First-principles data

ordered Pd2Ge0.5Si0.5(100) surface in C2/m, 13.2 Å film by GGA-PBE => density of states within about 0.2 eV of the Fermi energy 0.278 states/eV per atom
PtGe2, (100) film, about 12 Å thick, with Pb for the outermost Ge by GGA-PBE => density of states within about 0.2 eV of the Fermi energy 0.532 states/eV per atom